r2SCAN+U predicts that PbCo2SbO6 in R3 has an electron DOS mass m_de of 11 m_0, a 300 K effective density of conduction-band states N_C of 9.1e+20 cm⁻³, a separation between the lowest conduction band and the next one of the same spin of 0.00 eV, a hole effective mass of 13 m_0, a hole DOS mass m_dh of 10 m_0 and an effective valence band density of states (300 K) of 8.4e+20 cm⁻³.
r²SCAN predicts that LaCu6In6 in Immm has a formation energy of -0.2 eV atom⁻¹.
r2SCAN+U predicts that Ba2AcUO6 in P21/c has a net spin moment of 0.1 μ_B/atom.
r²SCAN predicts that Nb6Mo5Mn in Immm has a net spin moment of 0.0 μ_B/atom.
r²SCAN predicts that FePd9Ga2 in P4/mmm has a density of states at the Fermi level of 0.72 per eV per atom.
r²SCAN predicts that MnPt2Zn in I4/mmm has a d(log moment)/d(log volume) of 0.42 and a B of 186 GPa.
HSE06 predicts that KLaUS4 in Imma has a theoretical minimum direct band gap of 2.56 eV.
r2SCAN+rVV10 predicts that Na2Mn2PaTe6 in C2/m has a formation energy of -0.8 eV atom⁻¹.
r²SCAN predicts that VRh5Ga4 in Cmmm has a Ga 4p orbital occupancy per atom of 2.1 and a mean energy of the filled gallium 4p states measured from the Fermi level of -4.79 eV.
r2SCAN+U gives RbNiCl3 in P63/mmc a bulk/shear modulus ratio of 3.02, a longitudinal acoustic velocity of 2.98 km/s, a transverse elastic wave velocity v_t of 1.43 km/s, an average sound velocity of 1.61 km/s, a T_Debye of 163 K and a glass limit of κ_lat of 0.38 W/(m·K).
r2SCAN+rVV10 predicts that Li3Cr2PaTe6 in C2/m has a Cr 3d orbital occupancy per atom of 4.8, a mean energy of the filled chromium 3d states measured from the Fermi level of -2.26 eV, a Pa 6d orbital occupancy per atom of 2.7, a Pa 5f orbital occupancy per atom of 1.9, a mean energy of the filled protactinium 5f states measured from the Fermi level of -1.23 eV and a Te 5s orbital occupancy per atom of 1.7.
r²SCAN predicts that the 119Sn Mössbauer spectrum of Ba2Pt6SnSi in C2/m has a Sn isomer shift relative to CaSnO3 or SnO2 of 1.50 mm/s, a quadrupole splitting (QS) at the Sn site of 1.26 mm/s, a principal EFG component V_zz at the Sn site of -15.1 ×10²¹ V/m² and a Sn-site field-gradient asymmetry parameter of 0.23.
r²SCAN gives TaNbNi2B2 in Amm2 an abs. cross section per particle volume (small sphere in water, 400–700 nm) of 11 μm²/μm³ and an abs. cross section per particle volume (small sphere in water, 700–1350 nm) of 3.7 μm²/μm³.
r²SCAN gives W2Mo5 in C2/m a V/N of 16 Å^3/atom.
r2SCAN+rVV10 gives C6H4B2Cl6N2Se in C2/c an E(VB) − E(VB−1) of 0.08 eV.
r²SCAN gives W3Al4 in I4/mmm a bare intraband plasma frequency ħω_p of 3.95 eV, a lowest of the three principal unscreened plasma energies of 2.30 eV, a lowest plasmon frequency of 20.29 eV, a solar absorptance of an opaque sample of 51 %, a T_lum (film thickness 10 nm) of 34 % and a width of the photon-energy range with hyperbolic dispersion of 0.00 eV.
r2SCAN + spin-orbit coupling gives C7H11N3O2S in P-1 a SOC-induced valence-band spin splitting of 0.00 meV, a valence-band spin-splitting coefficient α of 0.00 eV Å, a conduction band spin-splitting energy of 0.00 meV and a CB spin-splitting coefficient α of 0.00 eV Å.
r²SCAN predicts that Co4Al5Si in C2/m has an elastic stiffness constant C11 of 324 GPa, an elastic stiffness constant C12 of 80.2 GPa, an elastic stiffness constant C13 of 87.0 GPa, an elastic stiffness constant C22 of 305 GPa, an elastic stiffness constant C23 of 99.1 GPa and an elastic stiffness constant C33 of 294 GPa.
r2SCAN+U+rVV10 gives NaPb2CrCl8 in P2/m an electron m* (∥ c) of 2.5 m_0, an electron effective mass m_e* along the b direction of 9.5 m_0 and an effective electron mass along a* of 46 m_0.
r²SCAN predicts that MgAg6Al5 in Cmmm has an elastic stiffness constant C44 of 15.6 GPa, an elastic stiffness constant C55 of 16.7 GPa and an elastic stiffness constant C66 of 23.1 GPa.
r²SCAN gives ScMoB4 in P6/mmm a principal EFG component V_zz at the Sc site of 2.02 ×10²¹ V/m², a Sc-site field-gradient asymmetry parameter of 0.00, an absolute value of the nuclear quadrupole coupling constant of scandium of 10.7 MHz, a highest Sc NQR frequency of 2.30 MHz, a principal EFG component V_zz at the Mo site of -2.09 ×10²¹ V/m² and a Mo-site field-gradient asymmetry parameter of 0.00.
r²SCAN predicts that Pd2TiSb in P4/mmm has a theoretical E_g^SOC of 0.00 eV.
r2SCAN+U gives Cu2Mn3Ti(PO4)6 in P1 a formation energy of -2.2 eV atom⁻¹.
r2SCAN+U gives CoNb2(P2O7)3 in P21/c a net spin moment of 0.1 μ_B/atom.
r²SCAN predicts that Y2CuAl8 in P4/mmm has an average volume of yttrium atoms by Bader partitioning of 15.5 Å3, an average volume of copper atoms by Bader partitioning of 24.8 Å3 and an average volume of aluminum atoms by Bader partitioning of 18.1 Å3.
r2SCAN+U predicts that Li4V3(CO3)6 in P-1 has a density of states at the Fermi level of 0.19 per eV per atom.
r²SCAN predicts that NaYO2 in C2/c has an E(VB) − E(VB−1) of 0.00 eV.
r²SCAN predicts that FeCoZn2 in P4mm has a largest local spin moment inside an integration sphere of 2.91 μB.
r²SCAN gives AcMo2O7F in P2/c an average Ac Bader charge of 2.47 e, an average Mo Bader charge of 2.78 e, an average O Bader charge of -1.03 e and an average F Bader charge of -0.82 e.
r²SCAN gives SrCa2TeO6 in P21/c a formation energy of -2.6 eV atom⁻¹.
r²SCAN gives Ca3Cu7Ag2 in R-3m a density of states at the Fermi level of 0.34 per eV per atom.
r2SCAN+rVV10 gives Pb(SCN)2 in C2/c an elastic stiffness constant C46 of -3.4 GPa.